Calculated properties

At the r2SCAN + SOC level, CoRu3Ga4 [No. 123] shows a magnetic anisotropy energy density of 0.14 MJ/m³ and a magnetocrystalline anisotropy energy of 0.089 meV per magnetic atom. According to HSE06 + SOC, Ag2GeO3 [P212121] has an intrinsic σ/τ along the a axis at 600 K of 2.8e-05 ×10¹⁸ per Ω m s, a b-axis electrical conductivity per relaxation time σ/τ of the undoped material at 600 K of 2e-05 ×10¹⁸ per Ω m s and an intrinsic electrical conductivity in the c direction divided by the relaxation time at 600 K of 3.1e-05 ×10¹⁸ per Ω m s. According to r²SCAN, Rh3InPbS2 [No. 166] has a lowest plasmon frequency of 14.15 eV and a hyperbolic bandwidth of 0.00 eV. At the r²SCAN level, BiNbO4 (bismuth niobate) [No. 15] shows an electron polaron effective mass of 3.5 m_0.